First-principles data

orthorhombic Si3C2 in Imm2, orthorhombic / LDA / volume: 11.7 Å³/atom
A15 V3Sb, Si on the Sb site (Si_Sb), substituted fraction x = 1/8 / HSE06 / substitution energy: -0.87 eV
Hf3TiS4Se4 in Pm, sheet, 1 layer / rVV10 / electron affinity: 5.47 eV
(100)-oriented orthorhombic GaFe5 surface in Cmmm, orthorhombic, 7.8 Å thick / HSE06 (remark: doubtful: it includes the strain energy of another functional's geometry) / surface energy: 1.98 J/m2